{"compound": "gaseous GaHEt2", "system": "name: diethylhydridogallium", "method": "PBE0-D3(BJ)//ωB97X-D3(BJ)", "remark": "not checked against measurements; the ion is at best metastable", "adiabatic electron affinity [eV]": 0.06, "anion vertical detachment energy [eV]": 0.76}
{"compound": "tetragonal (P42/nmc) ZrO2 with In on 6.25% of the cation sites and compensating vacancies on 1.56% of the O sites", "system": "clamped to the polar phase's (111) plane at +2% biaxial strain, in its own lowest orientation, one quasi-random Zr30In2O63 cell", "method": "r2SCAN+rVV10", "remark": "the tetragonal cell is distorted, and is tetragonal only on average", "density [g/cm³]": 6.002, "effective polar phonon frequency [cm-1]": 240}
{"compound": "gas-phase ion-pair formation e⁻ + MgEt2 → MgEt⁺ + C2H5⁻ + e⁻", "method": "ωB97M-V//ωB97X-D3(BJ)", "remark": "not checked against measurements", "thermochemical threshold energy at 0 K [eV]": 9.02}
{"compound": "Al_6 cluster on the bare TiN(111) surface with Ti as the outermost layer", "system": "without surface reaction", "method": "r2SCAN+rVV10", "remark": "this method missed its lab check; a larger cell may hold a lower, longer shape; the slab's magnetism may be an artefact", "energy of the heaped or upright form less the flat-lying form [eV]": 1.16}
{"compound": "gaseous SnF4(py)", "system": "name: tetrafluoro(pyridine)tin", "method": "ωB97M-V//ωB97X-D3(BJ)", "C 2p share of the orbital emptied by vertical ionization [%]": 97, "root-mean-square radius of the orbital emptied by vertical ionization [Å]": 1.7}
{"compound": "amorphous SiO2 film surface with an areal OH density of 4.1/nm²", "system": "reaction [C4H9O3P]H* + Hf(MeCp)2Me(OMe) → [C4H9O3P]Hf(MeCp)2(OMe)* + CH4 (Hf(MeCp)2Me(OMe) = methoxo(methyl)bis(methylcyclopentadienyl)hafnium) at a full inhibitor layer of butylphosphonic acid (bound by BuPO3H2 + OH* → PC4H10O3* + H2O; 3.4 per nm²), less one molecule per cell,, A = 1.45 nm² per cell", "method": "optB88-vdW//r2SCAN+rVV10", "remark": "not checked against measurements; from a constrained structure, not a true saddle; one patch of a glass that a learned potential made; the slab has a lower form; the true top may be higher", "transition-state energy (relative to the separated reactants) [eV]": -0.60, "activation barrier (from the adsorbed state) [eV]": 0.68}
{"compound": "vacant O site at the 180° domain wall lying in the (010) plane of the polar o-phase (Pca2₁) of ZrO2", "system": "locally Pbca, tetragonal mode reversed, no shift of the polar layers, q = +2, 4-coordinate O site, defect at (0.25, 0.25, 0.25) in the nonpolar parent cell, 54 Å² of wall per defect", "method": "r2SCAN+rVV10", "remark": "not checked against measurements; uncorrected for its images' field, which can attract the wall", "binding energy to the wall (positive if they attract) [eV]": -0.002, "size of its energy difference between the two domains [eV]": 0.000}
{"compound": "wurtzite AlN with Y on 8.33% of the cation sites", "system": "(0001) film at 0% biaxial strain, one quasi-random Al44Y4N48 cell, single domain", "method": "r2SCAN+rVV10", "remark": "not checked against measurements", "elastic constant C11 [GPa]": 358, "elastic constant C12 [GPa]": 142, "elastic constant C13 [GPa]": 116, "elastic constant C33 [GPa]": 329, "elastic constant C44 [GPa]": 109}
{"compound": "amorphous multicomponent oxide with In, Ga and Zn cations in a mole ratio of 2:1:1", "system": "metal with the most spin at an O vacancy (charge +1)", "method": "r²SCAN", "remark": "not checked against measurements; a learned potential made the glass; this method's Ga and In couplings were 30 to 70% too small in two measured radicals; the isotropic part lacks core polarization; such forms are almost never the stable ones; most sites may ionize in a larger cell", "isotropic ¹¹⁵In hyperfine coupling (mean over 17 sites where that is In) [MHz]": 2411, "isotropic ¹¹⁵In hyperfine coupling (lowest of 17 sites where that is In) [MHz]": 1290, "isotropic ¹¹⁵In hyperfine coupling (highest of 17 sites where that is In) [MHz]": 4032, "scatter (1σ) of the isotropic ¹¹⁵In hyperfine coupling (over 17 sites where that is In) [MHz]": 946, "isotropic ¹¹⁵In hyperfine coupling (mean over the 10 sites where it's bonded to 4 O) [MHz]": 2750, "isotropic ¹¹⁵In hyperfine coupling (mean over the 7 sites where it's bonded to 5 O) [MHz]": 1927}
{"compound": "Ni adatom on a free-standing 1H-NbS2 monolayer containing a single top-layer S vacancy", "system": "landing site when arriving from above", "method": "rev-vdW-DF2", "remark": "the same calculation in r2SCAN+rVV10 missed its lab check", "height above the sheet's mid-plane [Å]": 1.57}
{"compound": "Hf-substitutional Sn in freestanding ML 1T-HfSe2", "method": "HSE", "remark": "such values missed their lab check", "transition level above valence band (0/-1) [eV]": 1.02, "transition level below conduction band (0/-1) [eV]": 0.34, "transition level relative to the vacuum level (0/-1) [eV]": -5.11}
{"compound": "gaseous Te(OEt)2⁻", "system": "doublet, anion of: diethoxotellurium", "method": "ωB97X-D3(BJ)", "zero-point energy [eV]": 3.755}